With DFT (r2SCAN), we obtain for TaMn3Ni12 (space group #229) a bulk modulus of 194 GPa. With DFT (r2SCAN), we obtain for ordered MgSiSb1.5P0.5(11-1) surface (space group #5) a surface energy of 0.60 J/m2.